DFT results

Compound; Space group; System; Theory; Remark; Ionisation energy [eV]
Bi1 Sb1 Se3; R3m, rhombohedral; sheet, 3-layer; rev-vdW-DF2; doubtful; 5.5
Ag1 S3 Ta1; Pnma, orthorhombic; (001)-oriented surface, 12.3 Å thick film; HSE06@PBE; -; 6.3